DFT results

Crystal, Symmetry, Method, DOS near EF (about ±0.2 eV) [states/eV per atom]
Ti2TaCu3, Cmmm, r²SCAN, 0.918